## beta-AuTi₃, zirconium dopant on a gold site (Zr_Au), 12.5% Zr
BLYP results
DOS within ~0.4 eV of EF: 1.278 states/eV per atom